Simulation summary

r2SCAN predicts that WCu in P-1 has a calculated band gap of 0.00 eV.